First-principles data

gas-phase reaction Ru(acac)3 + H2 → RuH(acac)2 + Hacac, acac: acetylacetonato by ωB97M(2)//PBE0-D3(BJ) (remark: not checked against measurements; the saddle lies below the separated products; oxidative addition wasn't searched) → H_TS − ΣH(separated reactants) at 298 K, one step 115.0 kJ mol⁻¹
gas-phase oxidative addition Pt(CH3)2(cod) + NH3 → PtH(CH3)2(NH2)(cod), cod: 1,5-cyclooctadiene by PBE0-D3(BJ)//ωB97X-D3(BJ) (remark: the same calculation in ωB97M-V missed its lab check on transition metals' reaction enthalpies; the path may end in a higher isomer of the product) → heat of reaction ΔH at 298 K 131.9 kJ mol⁻¹
cubic Ta in Im-3m, under [110] uniaxial tensile stress by DFT-r2SCAN (remark: past the first instability in r2SCAN) → strain perpendicular to both the pulling direction and [001] at 25% axial extension -3.3 %, strain perpendicular to both the pulling direction and [001] at 27.5% axial extension -3.6 %, strain perpendicular to both the pulling direction and [001] at 30% axial extension -4.0 %, strain perpendicular to both the pulling direction and [001] at 32.5% axial extension -4.0 %, strain perpendicular to both the pulling direction and [001] at 35% axial extension -4.2 %, strain perpendicular to both the pulling direction and [001] at 37.5% axial extension -4.3 %
orthorhombic BaSi in Cmcm, r²SCAN meta-GGA geometry, axes labelled b, a, c from longest to shortest by PBEsol + Boltzmann transport with a constant relaxation time (remark: the same calculation in r2SCAN missed its lab check on Hall coefficients for a constant mean free path; the mean Hall coefficient's sign depends on the scattering that is assumed; so anisotropic that a polycrystal's value can lie far from the mean) → ordinary Hall effect (OHE) coefficient in a weak a-axis magnetic field at 295 K (negative for electrons) -32.7 ×10⁻¹⁰ m³/C, normal Hall coefficient at 295 K (low field along b, negative for n-type conduction) 51.4 ×10⁻¹⁰ m³/C, low-field ordinary Hall coefficient R_H at 295 K for B ∥ c -14.7 ×10⁻¹⁰ m³/C, direction-averaged initial slope dρ_H/dB of the ordinary Hall resistivity at 295 K (negative if electron-like) 1.32 ×10⁻¹⁰ m³/C
gaseous AlCl3(NH2Me) by PBE0-D3(BJ) → central-atom-to-ligand Al-Cl distance 2.114 Å, central-atom-to-ligand Al-N distance 1.986 Å, IAO atomic charge at the Al center 0.98 e, Bader partial charge on the Al centre 2.44 e
Au_2 cluster adsorbed on Ti(0001), lowest-energy flat-lying configuration by DFT-PBEsol (remark: the program warned about an electronic state; the slab's magnetism may be an artefact) → shortest Au-Au distance in the cluster 3.02 Å, nearest-neighbor distance to a surface Ti atom 2.60 Å, net spin magnetisation of the cluster by Hirshfeld partitioning 0.0 Bohr magnetons, adhesion energy from a single-point free-cluster reference at the supported geometry (positive if bound) 7.57 eV
melt-quenched amorphous InGaZnO4 (quench rate 3 K/ps), O atom (bonded to 1 In, 1 Ga and 2 Zn at 1.94 to 2.20 Å), non-defective cell, melt-quench realization 2 by HSE06 on r2SCAN geometries (remark: such values missed their lab check; a learned potential made the glass) → ¹⁷O C_Q -1.87 MHz
Al2O3 (amorphous, 7.2 surface F per nm²), surface F atom (bonded to Al; accepting an H bond from O; 0.4 Å above the adsorbate-free surface's top heavy atom) beside intact adsorbed H2O, surface coverage 0.90 nm⁻² by r2SCAN ΔSCF on r2SCAN+rVV10 geometries (remark: its lab check passed, but had no case like this; one small patch, and a learned potential made the glass; the surface is metastable, as it has a lower form; a bond of the surface opens) → F 1s binding energy (referenced to the vacuum level of the adsorbate-free surface, calibrated to one measured line) 691.64 eV